Computed values

Q: What does DFT (PBEsol) give for H4Hg2N2BrCl (Pmm2, no. 25) (-2.4% (001) biaxial strain)?
A: The computed minimum vertical band gap is 2.576 eV.